DFT results

Zn2Ca3Ba2 (space group Cmmm) by r2SCAN meta-GGA → formation enthalpy -0.11 eV atom⁻¹
Sn2AgLa8 (space group C2/m) by r2SCAN meta-GGA → formation enthalpy -0.41 eV atom⁻¹
CrLi5Br2Cl6 (space group Cmmm) by r²SCAN+U → formation enthalpy -1.78 eV atom⁻¹
Sn2MnSrBr8 (space group P2/m) by r²SCAN+U+rVV10 → formation enthalpy -1.27 eV atom⁻¹
RuCa2O4 (space group I4/mmm) by r2SCAN meta-GGA → formation enthalpy -2.33 eV atom⁻¹
Co3Li5O8 (space group C2/m) by r²SCAN+U → formation enthalpy -1.68 eV atom⁻¹
weberite-type Ag2NiCrF7 (space group Imma) by r²SCAN+U → formation enthalpy -2.18 eV atom⁻¹
CsCe2(PO4)3 (space group R-3c) by r2SCAN meta-GGA → formation enthalpy -2.91 eV atom⁻¹
CaPdPtGa2 (space group P4/nmm) by r2SCAN meta-GGA → formation enthalpy -0.89 eV atom⁻¹
NbZr2Mg (space group P4/mmm) by r2SCAN meta-GGA → formation enthalpy 0.06 eV atom⁻¹
MgTl3K3Br8 (space group R-3m) by r²SCAN+rVV10 → formation enthalpy -1.48 eV atom⁻¹
Pd4InSb12 (space group Im-3) by r²SCAN+rVV10 → formation enthalpy -0.22 eV atom⁻¹